Computed values

r²SCAN+rVV10 predicts that the reaction O-H* + O-Ti(NMe2)3* → (O)2Ti(NMe2)2* + HNMe2 (later ligand exchange; following O-H* + Ti(NMe2)4 → O-Ti(NMe2)3* + HNMe2; the grafted Ti is bonded to one O of the surface) on Si(100)-2×1 slab with one OH on every dimer atom on one side of the row and one H on every dimer atom on the other (simulation box cross-sectional area: 1.18 nm2) (remark: may be largely strain) has a length of the newly formed Ti–O bond in the product of 1.86 angstrom.